H_i in amorphous InGaZnO4 with a low mass density of 5.53 g/cm³, 168-atom sample no. 2, Fermi level at the conduction band minimum, against ½H2 / DD-PBE0 (remark: a learned potential made the glass; not checked against measurements) / formation energy at the most stable site (charge +1) -0.56 eV / formation energy at the most stable site (charge -1, counting only the hydride at -1) 0.29 eV